Simulation summary

According to rev-vdW-DF2, an ordered monolayer of the thiol C18H38S (R-SH → RS* + H*, R = octadecyl, H* on a surface anion) on bare α-Al2O3(0001) (3.41 molecules per nm², 2 per cell) (remark: this kind of calculation missed its lab check) has a ML thickness (top atom of uncoated substrate to top atom of film, leaving out H) of 16.2 Å.
At the rev-vdW-DF2 level, an ordered monolayer of the phosphonic acid C6H2F5O3P (R-PO(OH)2 → RPO3H* + H*, R = pentafluorophenyl, H* on a surface anion) on pristine (-111) facet of monoclinic-phase ZrO2 (surface density 3.38 molecules per nm², 3 in each cell) (remark: this kind of calculation missed its lab check; protons moved, so the layer isn't quite the equation's product) shows a ML thickness (top atom of uncoated substrate to top atom of film, leaving out H) of 6.8 Å.